dissociation of SnCl₃I into SnCl₃ and I in the gas phase | ωB97M-V//ωB97X-D3(BJ) (remark: not checked against measurements) | dissociation energy at 0 K: 2.34 eV
aqueous conversion of [Ta(H2PO4)2(OH)3(H2O)] (octahedral, singlet, ligand bound by 2 phosphoryl O, protonated at phosphoryl O ×4) to [Ta(H2PO4)2(OH)3] (octahedral, singlet, ligand bound by 3 phosphoryl O, protonated at phosphoryl O ×4), balanced by liquid water; ligand, in any protonation state: phosphate | PBE0-D3(BJ)/SMD//B3LYP-D4 with no outer waters (remark: not checked against measurements) | standard-state Gibbs free energy change (25 °C): 24.7 kJ/mol
the reaction SiBrCl3* → SiBrCl2* + Cl* on Si-terminated C54-TiSi2(111) | harmonic transition-state theory on optB88-vdW//rev-vdW-DF2 (remark: the same calculation in rev-vdW-DF2 missed its lab check on barriers) | log10 k_f(200 °C) in s⁻¹: 6.0 | log10 k_f(300 °C) in s⁻¹: 7.1 | log10 k_f(400 °C) in s⁻¹: 7.9 | log10 k_b (s⁻¹ per site, unit coverages) at 300 °C: 0.7 | log10 of the reactive sticking coefficient at 300 °C: -5.2
β-Si₃N₄(0001) with 6.0 NH₂ and 6.0 NH per nm², after Br-for-NH₂ exchange at 2.0 per nm², 1.50 nm² surface cell | rev-vdW-DF2//r2SCAN+rVV10 | modification-induced vacuum level shift, measured against the potential deep inside the slab: 0.91 eV
fluorinated monoclinic HfO₂(1̄11) surface at a F coverage of 18.3 nm⁻², ligand transfer F* + B(CH3)3 → CH3* + BF(CH3)2, which hands CH3 to a top Hf atom (originally bonded to 5 F and 3 O), 1.31 nm² surface cell | r2SCAN+rVV10 (remark: the starting site has a lower form; the surface is metastable, as it has a lower form) | r(C-Hf) at the TS, bond formed: 2.34 angstrom | r(B-F) at the TS, bond formed: 1.46 angstrom | interatomic B-C distance in the activated complex (bond cleaved by the reaction): 2.24 angstrom | interatomic F-Hf distance in the activated complex (bond cleaved by the reaction): 2.13 angstrom | lower bound for the TS imaginary mode (magnitude): 167 cm⁻¹
conversion of adsorbed cyclopentadiene to surface-bound cyclopentadienyl and atomic hydrogen on the Co/Si-terminated (110) face of CoSi₂ | harmonic transition-state theory on rev-vdW-DF2 (remark: this method missed its lab check on barriers) | log10 k_f(200 °C) in s⁻¹: 4.9 | log10 k_f(300 °C) in s⁻¹: 6.3 | log10 k_f(400 °C) in s⁻¹: 7.3 | log10 k_b (s⁻¹ per site, unit coverages) at 300 °C: 7.5 | log10 of the reactive sticking coefficient at 300 °C: 0.0
H:Si(001)-2×1, band of the Si-H stretch of SiH2 bonded to two Si (the lower in wavenumber of 2 such; one mode per cell) at the reacting site before the step H* + H* → H2(g) (with one atom from each of two neighbouring top atoms that aren't dimerised (SiH-H and GeH-H); each site atom also has an outer H), cell area 2.4 nm² | DFT (PBEsol) (remark: not checked against measurements) | per-cell infrared absorption intensity for light polarized normal to the surface: 3.9 km/mol
SrVO₃(001)/Pca2_1-HfO₂(001)/SrVO₃(001) heterostructure in short circuit with VO₂ electrode termination at both interfaces, 8 cation planes thick, cubic perovskite SrVO3 strained to fit the film, abrupt single-domain model, polarization counted from cubic fluorite, at the interface that the polarization points toward | r2SCAN+rVV10 (remark: not checked against measurements; the electrode is strained by up to 7.2%; an electrode reconstructed) | area-normalised count of contacts from film hafnium to electrode vanadium: 30.6 per nm² | closest Hf(film)···V(electrode) contact: 2.99 angstrom | avg. contact length, film Hf to electrode V: 3.29 angstrom | area-normalised count of contacts from film hafnium to electrode strontium: 7.6 per nm² | closest Hf(film)···Sr(electrode) contact: 4.14 angstrom | ⟨d⟩ of Hf(film)–Sr(electrode) contacts: 4.16 angstrom
O₃/Ru(101̄5) | rev-vdW-DF2 (remark: some starts fell apart, so it may be short-lived) | minimum adsorbate–surface O–Ru distance: 1.91 angstrom | O–O bond distance in the adsorbate: 1.42 angstrom
zinc blende aluminum monophosphide [F4̄3m], substitutional germanium impurity at the aluminum site, q = +1, defect density 1×10²⁰ cm⁻³, without phonon-carrier scattering | r2SCAN + T-matrix and Boltzmann transport (remark: this method missed its lab check on dopants that give free carriers) | lattice thermal conductivity κ_L at 300 K in the mass-only approximation for defect scattering: 62.3 W/(m·K)
an O dangling bond (backed by one Si) near the interface of SiO2 on Si(001) (model 2), 3.4 Å into the amorphous SiO2 from interface 2, total charge 0, reaction: O-H → bare O + H in a nearby bond | r2SCAN + harmonic transition-state theory (remark: one path at one site in one model; an end point may not be fully relaxed; only H's modes are counted; no tunnelling; not checked against measurements) | KIE (k_H/k_D) of the forward reaction at 125 °C: 4.6 | KIE (k_H/k_D) of the forward reaction at 400 °C: 2.7 | H/D KIE for the reverse step at 125 °C: 2.5 | H/D KIE for the reverse step at 400 °C: 1.8
a-InGaZnO₄ functionalized with OH at 6.9 groups/nm², Zr atom (bonded to 3 N and 5 C, and to O of the surface) of intact adsorbed ZrCp(NMe2)3, θ = 0.86 nm⁻² | r2SCAN ΔSCF on r2SCAN+rVV10 geometries (remark: not checked against measurements; one small patch, and a learned potential made the glass; the surface is metastable, as it has a lower form; at best metastable, as a reacted form is lower; less sure for a transition metal in a compound) | core-level Zr 3d5/2 binding-energy shift (relative to Zr bonded to 3 N and 5 C in gaseous ZrCp(NMe2)3): 1.08 eV | initial-state part of the Zr 3d5/2 shift (relative to Zr bonded to 3 N and 5 C in gaseous ZrCp(NMe2)3): 2.10 eV | final-state (screening) part of the Zr 3d5/2 shift (relative to Zr bonded to 3 N and 5 C in gaseous ZrCp(NMe2)3): -1.02 eV